DFT results

Randomly placed W atoms on Rh sites in RhAl in Pm3̄m (c = 6.1/100 per lattice site, or 12% relative to Rh sites only) was studied in PBEsol, where its rms displacement u_rms of atoms from their lattice sites equals 0.08 Å and its largest principal lattice strain in any cell vs. the perfect crystal at the same volume (±2 points) equals 0.6 %.